formula, space group, case, method, remark, DOS within ~0.2 eV of EF [states/eV per atom], spin polarization ratio near the Fermi energy [%], maximum site-projected spin moment [Bohr magnetons]
copper molybdate-III (100), "P-1, No. 2", film 9.3 angstroms in thickness, DFT-PBEsol, not the ground state, 0.383, 43.26, 0.365